Crystal & Symmetry & System & Method & Remark & Result \\
\hline
clean Cu(111) & - & tetrakis(ethylmethylamido)hafnium adsorbed on a full inhibitor layer of ethanol (bound by EtOH → C2H5O* + ½ H2; 4.7 per nm²), 1.48 nm² cell & r²SCAN+rVV10 & - & d(N_mol···H_inh), shortest 2.55 Å; Hf height of the precursor above the pristine layer's top heavy atom 4.1 Å; net charge of the adsorbed molecule by Bader charge analysis 0.01 e \\
melt-quenched amorphous InGaZnO$_4$ (quench rate 3 K/ps) & - & O atom (bonded to 2 In and 1 Ga; to 1 In, 1 Ga and 1 Zn without the defect; 3.72 Å from the defect) at an O vacancy (charge 0; the missing O was bonded to 2 In and 1 Zn; nearest metals In at 1.8 Å, In at 1.9 Å, Zn at 2.0 Å, Ga at 3.0 Å and Zn at 3.4 Å) & LAK on r²SCAN geometries & such values missed their lab check; a learned potential made the glass & ¹⁷O quadrupole coupling constant (C_Q) 4.74 MHz \\
rhombohedral InGaZnO$_4$ (R3m) with Sb substituting for 25% of the In (3.1×10²¹ dopants per cm³) & - & crystal with Ga and Zn in separate layers, periodic array of neutral dopants, at the undoped r2SCAN lattice, no spin-orbit coupling & r2SCAN & not checked against measurements; the conduction band edge is ill-defined & energy of the lowest split conduction-band-edge level in the doped crystal relative to the undoped edge -1.110 eV; Bloch spectral weight of the lowest-lying level of the split CB edge 59 %; doping-induced shift of the second-lowest level of the split conduction band edge 1.100 eV; unfolding weight of the second CBM sublevel in order of increasing energy 37 % \\
a-InGaZnO (In:Ga:Zn = 5:1:3) & - & O atom (bonded to 2 In and 2 Zn; 3.55 Å from the defect) at interstitial H (charge -1; as H on metal; nearest metals Zn at 1.7 Å, Zn at 1.8 Å, Zn at 1.9 Å, In at 3.3 Å and In at 3.3 Å) & HSE06 on r²SCAN geometries & such values missed their lab check; a learned potential made the glass; usually not the lowest form at this charge & ¹⁷O quadrupole coupling constant (C_Q) 2.38 MHz \\
the gas-phase dissociation HCHO → CH2 + O & - & - & PBE0-D3(BJ)//ωB97X-D3(BJ) & not checked against measurements & 0 K bond dissociation energy 7.49 eV \\
gas-phase dissociative electron attachment e⁻ + SiH3(CH2tBu) → SiH2(CH2tBu)⁻ + H & - & - & PBE0-D3(BJ)//ωB97X-D3(BJ) & not checked against measurements & E$_{th}$ (thermochemical, 0 K) 2.56 eV \\
bare (-111) surface of monoclinic ZrO$_2$ & - & surface O atom (bonded to 2 Zr, and to Si of the adsorbate; 0.1 Å above the adsorbate-free surface's top heavy atom) beside reacted SiH4 (split into SiH3 (on O) and H (on Zr)), coverage 0.75 per nm² & PBEsol ΔSCF on r²SCAN+rVV10 geometries & its lab check passed, but had no case like this; other products may be lower & O 1s BE (vs. E$_{vac}$ of the adsorbate-free surface, one-point calibration to experiment) 535.79 eV; E$_B$(O 1s) − E$_B$(substrate O 1s) 0.45 eV \\
In$_2$O$_3$ in the amorphous state & - & In atom (bonded to 5 O at 2.04 to 2.21 Å), defect-free, quenched sample 2 & LAK on r²SCAN geometries & such values missed their lab check, which had only other elements; a learned potential made the glass & nuclear quadrupole interaction constant C_Q(¹¹⁵In) -74 MHz \\
TiSi$_2$ & Fddd, No. 70 & one He atom captured by the Ti monovacancy & r²SCAN+rVV10 on rescaled r²SCAN geometries & not checked against measurements & log10 of the vacancy concentration per host atom required to trap 50% of the He at 100 °C -37.3; log10 of the vacancy concentration per host atom required to trap 50% of the He at 400 °C -20.5; log10 of the vacancy concentration per host atom required to trap 50% of the He at 800 °C -12.7 \\
the first transition state in the aqueous oxidation of the Si-Si bond of Si(SiH3)(OH)2-SiH3 (a cluster model of silicon) by HO2⁻ & - & 3 further explicit waters, etchant at 1 mol/L, multistep oxidation; at this point: Si-O forms & B3LYP-D4/C-PCM & - & Si-Si bond distance (bond to the leaving group) 2.346 Å; magnitude of the imaginary frequency ν‡ 63 cm^-1; Si-O distance (forming bond) 2.311 Å; angle θ between the incipient bond and the bond to the leaving group (LG) 77 deg \\
cyclo[C(CH$_2$CH$_3$)(SiH$_3$)CHCHCHCH]* to cyclo[C(CH$_2$CH$_3$)(SiH$_2$)CHCHCHCH]* + H* over Ni-terminated δ-Ni$_2$Si(100) (axes b < a < c) & - & - & r²SCAN+rVV10//rev-vdW-DF2 & the same calculation in rev-vdW-DF2 missed its lab check; it probably has a faster way to split & activation energy (E$_a$) relative to the adsorbed reactant state 0.01 eV; transition-state energy referenced to the vapour-phase reactant -3.48 eV \\
short-circuited W(110)/HfO$_2$(001)/W(110) capacitor with a polar Pca2_1 film & - & 6 cation planes thick, bcc W strained to fit the film, abrupt single-domain model, polarization counted from cubic fluorite & RPBE on r²SCAN+rVV10 geometries & the same calculation in r2SCAN+rVV10 missed its lab check; the film is so thin that its interfaces distort its middle; includes any change in the interface's bonding & ferroelectric modulation of the electron barrier height (polarisation away from minus towards the electrode) -0.25 eV \\
amorphous SiO$_2$ with 4.1 OH groups/nm² & - & Cl atom (in BCl2; bonded to B; one of 2 alike) of the adsorbed product of the step O-H* + BCl3 → O-BCl2* + HCl, coverage 0.69 per nm² & HSE06 ΔSCF on r²SCAN+rVV10 geometries & not checked against measurements; one small patch, and a learned potential made the glass; the surface is metastable, as it has a lower form; the product may have lower forms & chemical shift ΔE$_b$ of the chlorine 2p3/2 binding energy relative to chlorine bonded to boron in BCl$_3$ vapour -0.74 eV \\
antiparallel WS$_2$-on-MoS$_2$ heterobilayer with AbA CbC stacking & - & sites lettered from the bottom, anions in capitals, strained to a common lattice, in an applied vertical field D/ε0, positive upward, atoms held fixed, steps are vacuum above minus below, without the applied field's own drop & rev-vdW-DF2 & not checked against measurements & step in electrostatic potential at an applied E-field of 2 V nm⁻¹ 2116.4 mV \\
TiN (100), bare & - & reaction HfCl4 → HfCl3* + Cl* at a full inhibitor layer of trimethoxy(propyl)silane (bound by Si(nPr)(OMe)3 → SiC5H13O2* + CH3O*; 1.7 per nm²), 1.78 nm² cell, gas at 10 Pa & transition-state theory on optB88-vdW//r²SCAN+rVV10 & not checked against measurements; from a constrained structure, not a true saddle; with estimated vibrations & log k$_b$ (base 10, backward reaction, s⁻¹) at 250 °C 3.7; log10 of the reaction probability at 250 °C 0.0 \\
Ir & Fm-3m, No. 225 & F$_\text{i}$ diffusion, at the highest saddle for diffusion in three dimensions, F next to 6 Ir & r2SCAN & - & vibrational quantum of F for the lower of two modes orthogonal to the reaction coordinate (rigid host) 51 meV; upper local-mode energy ħω_⊥ of fluorine transverse to the path (frozen host) 68 meV \\
the gas-phase abstraction Zn(CH3)2 + OH → Zn(CH2)(CH3) + H2O & - & - & ωB97M-V//ωB97X-D3(BJ) & - & reaction enthalpy ΔH$_r$ (298 K) -70.3 kJ mol⁻¹; Gibbs free energy change for the reaction at 100 °C and 1 bar -75.2 kJ mol⁻¹; Gibbs free energy change for the reaction at 200 °C and 1 bar -76.6 kJ mol⁻¹; Gibbs free energy change for the reaction at 300 °C and 1 bar -78.0 kJ mol⁻¹; Gibbs free energy change for the reaction at 400 °C and 1 bar -79.4 kJ mol⁻¹ \\
HfZrO4 & Pc & interstitial Na, an ordered alloy, in the lowest form on its migration path & r2SCAN & a rival form or path lies close; not checked against measurements & minimum principal component of the elastic dipole tensor, charge state +1, Fermi level at the valence band maximum (positive for expansion) 13.3 eV; second-largest principal value of the elastic dipole tensor P$_{ij}$ at q = +1 with the Fermi level at the valence band edge (positive sign for expansion) 13.5 eV; P$_{max}$(q = +1, E$_F$ = E$_{VBM}$), largest eigenvalue of the elastic dipole tensor (positive = expansion) 19.9 eV \\
single W atom adsorbed on monolayer 1T-HfS$_2$ & - & - & transition-state theory on rev-vdW-DF2 with r²SCAN+rVV10's prefactor & the same calculation in r2SCAN+rVV10 missed its lab check on barriers & per-path rate constant for hopping in the lowest-barrier direction at 25 °C 6.1e-05 s⁻¹; per-path rate constant for hopping in the lowest-barrier direction at 100 °C 0.15 s⁻¹; per-path rate constant for hopping in the lowest-barrier direction at 250 °C 1000 s⁻¹; per-path rate constant for hopping in the lowest-barrier direction at 400 °C 140000 s⁻¹ \\
one Ne atom on free-standing pristine monolayer 1T-PtSe2 & - & at the transition state for passing through & r²SCAN+rVV10 & bonds of the sheet break open & highest harmonic vibrational frequency of the guest (sheet fixed) 428 cm^-1; 2nd highest harmonic wavenumber of the guest with the sheet frozen 174 cm^-1 \\
wurtzite BeO with 8.33% Zn on the cation sublattice & - & stress-free, one quasi-random Be44Zn4O48 cell & PBEsol & not checked against measurements & static dielectric constant perpendicular to c at fixed strain 7.26; ε$_{33}$^S (static) 8.11; basal-plane high-frequency permittivity ε$_∞$,11, 3 ∥ c 3.24; high-frequency dielectric constant parallel to the c axis 3.30 \\
MgSiO$_3$ in the amorphous state & - & reaction Si-O + HF → Si-F + H-O of one molecule with one Si-O bond, at one 1.61 Å bond picked as typical, with the attacked Si bonded to 4 O, and the leaving O to 2 Si and 1 Mg at angles of 126° and 130° to the bond, in the product & r²SCAN+rVV10 & a learned potential made the glass; other bonds change too; the attacked bond doesn't fully break & Bader charge on Si at the site of attack 3.28 e; net Bader charge on the departing O -1.49 e; Bader charge of the fluorine from the molecule -0.87 e; Bader charge of the transferred hydrogen 0.65 e \\
a-In-Ga-O (cation ratio In:Ga = 3:1) & - & O atom (bonded to 3 In and 1 Ga; 3.47 Å from the defect) at interstitial H (charge +1; as a hydroxyl; nearest metals Ga at 2.5 Å, In at 2.7 Å, Ga at 2.9 Å, Ga at 3.2 Å and In at 3.2 Å) & r2SCAN & such values missed their lab check; a learned potential made the glass; the sign means little, as η is near 1 & ¹⁷O quadrupole coupling constant (C_Q) -2.20 MHz; EFG tensor asymmetry 0.95 \\
tetragonal (P42/nmc) Hf0.5Zr0.5O2 with Y on 6.25% of the cation sites and compensating vacancies on 1.56% of the O sites & - & clamped to the polar phase's (111) plane at -3% biaxial strain, in its own lowest orientation, one quasi-random Hf15Zr15Y2O63 cell & r²SCAN+rVV10 & this method missed its lab check; the tetragonal cell is distorted, and is tetragonal only on average & total energy difference with respect to the Pca2_1 ferroelectric film -41.8 meV per formula unit \\
4H-SiC & - & F$_\text{i}$ diffusion, path: the lowest for long-range travel within one plane, charge -1 & HSE06 & not checked against measurements & diffusion energy barrier 2.44 eV \\
Ba4Sn3O10 & I4/mmm & - & r²SCAN+rVV10 with PBEsol's Born charges and ε∞ & - & ε(0) (at 0 K) 17.3 \\
MoOF$_4$* + Zn* → MoOF$_3$* + ZnF* step on the (110) surface of Mo & - & - & optB88-vdW//rev-vdW-DF2 & the same calculation in rev-vdW-DF2 missed its lab check; only an estimate, as no saddle converged; further bonds break past the saddle & E$_{act}$ vs. separately adsorbed reactants 0.49 eV \\
clean Pt(111) & - & one impact of a neutral 4 eV Xe atom, incident at 45° from the normal, on a line that passes 0.92 Å from Pt at the top and 1.05 Å from Pt at the top, slab at 0 K, depths below the host's highest atom, negative above it & r²SCAN molecular dynamics & one trajectory, not a mean & projectile d$_{NN}$ (t = 1.3 fs) 4.44 Å; projectile d$_{NN}$ (t = 27.2 fs) 3.98 Å; projectile d$_{NN}$ (t = 53.7 fs) 3.55 Å; projectile d$_{NN}$ (t = 80.2 fs) 3.20 Å; projectile d$_{NN}$ (t = 107.2 fs) 2.92 Å; projectile d$_{NN}$ (t = 136.1 fs) 2.37 Å \\
amorphous In-Ga-Zn oxide (In:Ga:Zn = 3:1:1) & - & O atom (bonded to 3 In and 1 Zn; 3.10 Å from the defect) at an O vacancy (charge 0; the missing O was bonded to 2 In, 1 Ga and 1 Zn; nearest metals In at 1.4 Å, Ga at 1.7 Å, Zn at 2.5 Å, In at 2.5 Å and In at 3.7 Å) & HSE06 on r²SCAN geometries & such values missed their lab check; a learned potential made the glass & ¹⁷O quadrupole coupling constant (C_Q) 2.40 MHz \\
gas-phase reaction InCl3(OMe2) → InCl3 + Me2O & - & - & a collision-limit estimate on r²SCAN-D4//PBE0-D3(BJ) & not checked against measurements & upper bound on log10(k∞/s⁻¹) at 200 °C 6.9; upper bound on log10(k∞/s⁻¹) at 300 °C 8.8; upper bound on log10(k∞/s⁻¹) at 400 °C 10.1 \\
amorphous HfO2 with 6.7 OH per nm² & - & N atom (bonded to N and C, and to Hf of the surface) of intact adsorbed benzotriazole, coverage 0.84 per nm² & PBEsol ΔSCF on r²SCAN+rVV10 geometries & not checked against measurements; one small patch, and a learned potential made the glass & core-level N 1s binding-energy shift (relative to N bonded to N and C in gaseous benzotriazole) -0.58 eV \\
layered hexagonal (held flat) GaN with Sc on 41.7% of the cation sites & - & stress-free, one quasi-random Ga28Sc20N48 cell & PBEsol & the same calculation in HSE06 missed its lab check & calculated bandgap (counting any defect levels) 1.67 eV \\